DFT results

DFT-PBE run on Si2CGe in R3m, no. 160, uniaxial [11-20] strain of -0.75% finished: calculated band-gap energy = 0.0 eV
DFT-PBE run on AgRu3Si2 in P6/mmm finished: calculated band-gap energy = 0.0 eV
DFT (LDA) run on Sc5InN6 in P-3m1 finished: volume per atom = 11 A^3/atom
Tersoff (force field) run on wurtzite SiGe, uniaxial [0001] strain of -3.6% finished: strain energy per atom = 14.60 meV per atom, σ (uniaxial, tension positive) = -6.100 GPa
DFT-PBEsol run on CsKBrI in P4mm, no. 99, (100) in-plane biaxial strain of +2% (remark: without LO-TO splitting) finished: ω_max(Γ) = 93 cm^-1
DFT-PBE run on PdAuSn2 intermetallic in P-3m1, no. 164 finished: mean density of states in a window of roughly ±0.2 eV centred on EF = 0.387 states/eV per atom, mean magnitude of the group velocity on the Fermi surface = 8.809 10⁵ m/s
DFT (LDA) run on W2SSe3 in P3m1, no. 156 finished: formation enthalpy = -0.7 eV/atom
LDA+U+SOC run on barium zirconium titanium oxide (Ba2ZrTiO6) in Fm-3m, no. 225, +1.6% biaxial strain in (110), no Poisson relaxation finished: strain energy per atom = 8.987 meV per atom, average of the two in-plane principal stresses (tension taken as positive) = 6.520 GPa
DFT (LDA) run on vanadium tin niobium selenide (VSn2NbSe8) in P2/m, no. 10, cell parameters taken from VSn2NbS8 finished: net spin moment = 0.1 Bohr magnetons per atom
MACE-MPA-0 (machine-learned potential) run on cobalt zinc arsenide (Co2ZnAs) in Fm-3m, no. 225 finished: lowest zone-centre optic mode frequency (negative when imaginary) = 150.2 cm^-1
SevenNet-0 (machine-learned potential) run on BaSrBi intermetallic in I4/mmm, no. 139, (001) in-plane biaxial strain of -2% finished: strain energy per atom = 2.592 meV per atom, average of the two in-plane principal stresses (tension taken as positive) = -0.494 GPa
PET-OMat-S (machine-learned potential) run on tantalum titanium oxide (TaTiO4) in P-421m, no. 113 finished: bulk elastic modulus = 205 GPa